HSE06 predicts that monoclinic AcAs4K2LaLi4 in C2/m (+1% (001) biaxial strain, out-of-plane dimension fixed) has a calculated minimum vertical band gap of 1.525 eV. PBEsol predicts that hafnon (HfO4Si) (uniaxially strained by +1.5% along [001], zero transverse strain) has a calculated minimum vertical band gap of 5.711 eV. HSE06 gives monoclinic BBrMg2N2 in C2/c (P = 8 GPa) a calculated minimum vertical band gap of 5.314 eV. LDA predicts that hexagonal N2SeZr2 in P63/mmc (-1% equibiaxial strain in (0001)) has a calculated minimum vertical band gap of 1.501 eV.